Comparing methods with experiment: density

Mg3(PO4)2·8H2O (C2/m): measured: 2.195 g/cm³ (bobierrite) | calculated: r2SCAN+rVV10 2.33 g/cm³
perovskite SmCrO3: measured: 7.352 g/cm³ (perovskite, from unit-cell volume) | calculated: r2SCAN meta-GGA 7.36 g/cm³; r2SCAN+U 7.34 g/cm³; DFT (PBE) 7.24 g/cm³
Pb8Cd(BO3)6 (R-3): measured: 7.159 g/cm³ (X-ray density) | calculated: r2SCAN meta-GGA 6.92 g/cm³
LiYF4 (I41/a): measured: 3.99 g/cm³ (scheelite) | calculated: HSE06 hybrid DFT 3.97 g/cm³; PBE0 3.97 g/cm³; DFT (PBEsol) 4.025 g/cm³; r2SCAN meta-GGA 4 g/cm³; DFT (PBE) 3.86 g/cm³
rutile SnO2 (P42/mnm): measured: 7 g/cm³ (288 to 298 K); 6950 kg/m³, or 6.95 g/cm³ (tetragonal, 293 K); 6.99 g/cm³ (cassiterite, pure material); 6.85 g/cm³ (rutile) | calculated: DFT (PBE) 6.627 g/cm³; r2SCAN meta-GGA 6.9 g/cm³; DFT-LDA 6.993 g/cm³; DFT (PBEsol) 6.83 g/cm³; HSE06 hybrid DFT 6.94 g/cm³
TiP (P63/mmc): measured: 4.27 g/cm³ (hexagonal, theoretical density) | calculated: r2SCAN+rVV10 4.26 g/cm³; DFT (PBE) 4.22 g/cm³; DFT (PBEsol) 4.354 g/cm³; r2SCAN meta-GGA 4.23 g/cm³
Ag2O3 (Fdd2): measured: 7.084 g/cm³ | calculated: DFT (PBEsol) 7.105 g/cm³; r2SCAN meta-GGA 7 g/cm³; HSEsol 7.21 g/cm³; HSE06 hybrid DFT 6.901 g/cm³; DFT (PBE) 6.612 g/cm³
hexagonal MnSb: measured: 6.86 g/cm³ (NiAs type) | calculated: r2SCAN+rVV10 6.93 g/cm³; r2SCAN meta-GGA 6.79 g/cm³; DFT (PBE) 7.223 g/cm³